compound	space group	case	method	remark	result
hafnium niobium titanium silicide HfNbTi2Si4	No. 47	-	PET-MAD-S 1.6 (machine-learned potential)	without LO-TO splitting	highest zone-center phonon frequency 384 cm-1
magnesium cadmium sulfide MgCdS2	No. 166	uniaxial strain ε = -0.8% along [11-20]	PBE	-	volume 19.3 Å³/atom
scandium indium aluminum oxide Sc2InAlO6	No. 146	fixed Sc2GaAlO6 cell	PBE	-	calculated band gap 4.53 eV
V2Te2P	-	atomically thin sheet	PET-OMat-S (machine-learned potential)	-	formation energy -0.51 eV/atom